Computed values

Q: What does r2SCAN meta-GGA give for BaMn2N2 (space group Pnma)?
A: The net magnetization is 0.0 μB/atom.